First-principles data

r2SCAN predicts that the (-111) facet of cerium hafnium oxide (CeHf3O8) (space group #1) (remark: may be polar) has a surface energy per unit area of 1.28 J m-2.
r2SCAN gives the (132) facet of zinc beryllium oxide (Zn2BeO3) (space group #44) a surface energy per unit area of 1.17 J m-2.
r2SCAN+rVV10 predicts that Ag2CdSiTe2Se2 (110) (space group #5) has a surface energy per unit area of 0.39 J m-2.
r2SCAN predicts that the (211) facet of Mg-Ag-Zn compound Mg4AgZn (space group #97) has a surface energy per unit area of 0.83 J m-2.